Calculated properties

[DFT-HSE06] Sn3CSi2 (Imm2): theoretical energy gap = 0.0 eV
[DFT (LDA)] Cu2HgGeSe2Te2 (Fmm2): density of states N(E) averaged over approximately EF ± 0.2 eV = 0.104 states/eV per atom